Computed values

* solid Fe(C14H14O) (C14H14O has SMILES CC(CC([O-])=C1C=CC=C1)c1cc[cH-]c1), molecular crystal, space group P212121, 4 formula units per primitive cell: rev-vdW-DF2 (remark: this method missed its lab check on differences between like compounds) change in zero-point vibrational energy (ZPVE) upon sublimation -4.1 kJ mol⁻¹
* solid In(tBu)3, molecular solid, P21/c, 4 f.u. per primitive cell: rev-vdW-DF2 (remark: this method missed its lab check on differences between like compounds) change in zero-point vibrational energy (ZPVE) upon sublimation -3.0 kJ mol⁻¹
* sublimation 1/2 Mn2(C4H14NSi2)4(s) → MnC8H28N2Si4(g) (C4H14NSi2 has SMILES C[SiH](C)[N-][SiH](C)C), molecular crystal in the P-1 structure, primitive cell of 1 formula unit: rev-vdW-DF2 (remark: this method missed its lab check on differences between like compounds; the crystal's bond lengths may be wrong, to judge by measurements) change in zero-point vibrational energy (ZPVE) upon sublimation -4.9 kJ mol⁻¹
* the sublimation 1/2 Mn2(C7H12N3)2(C5H5)2(s) → MnC12H17N3(g) (C7H12N3 has SMILES C1CN=C2[N-]CCCN2C1), molecular crystal, space group P-1, 1 formula unit per primitive cell: rev-vdW-DF2 (remark: this method missed its lab check on differences between like compounds; the crystal's bond lengths may be wrong, to judge by measurements) change in zero-point vibrational energy (ZPVE) upon sublimation -3.9 kJ mol⁻¹
* solid Mn(C6H5O)(CO)3 (C6H5O has SMILES [O-]C=C1C=CC=C1), molecular solid, P21/c, 4 f.u. per primitive cell: rev-vdW-DF2 (remark: this method missed its lab check on differences between like compounds) change in zero-point vibrational energy (ZPVE) upon sublimation -4.4 kJ mol⁻¹
* sublimation Al2(NHtBu)2(NMe2)4(s) → Al2(NHtBu)2(NMe2)4(g), molecular solid, P21/c, 2 f.u. per primitive cell: rev-vdW-DF2 (remark: this method missed its lab check on differences between like compounds) change in zero-point vibrational energy (ZPVE) upon sublimation -2.4 kJ mol⁻¹
* solid-to-gas transition 2 CdBr₂ → Cd₂Br₄, sheet structure in P63mc, primitive cell of 2 formula units: rev-vdW-DF2 (remark: this method missed its lab check on differences between like compounds) change in zero-point vibrational energy (ZPVE) upon sublimation -2.1 kJ mol⁻¹
* solid Cr(C8H10O2)(CO)3 (C8H10O2 has SMILES COc1cccc(OC)c1), Pnma molecular crystal, 8 f.u. per primitive cell: rev-vdW-DF2 (remark: this method missed its lab check on differences between like compounds; the volume may be wrong, to judge by measurements) change in zero-point vibrational energy (ZPVE) upon sublimation -4.4 kJ mol⁻¹
* the sublimation 1/2 V2(OiPr)8(s) → VC12H28O4(g), molecular crystal, space group P-1, 1 formula unit per primitive cell: rev-vdW-DF2 (remark: this method missed its lab check on differences between like compounds) change in zero-point vibrational energy (ZPVE) upon sublimation -6.0 kJ mol⁻¹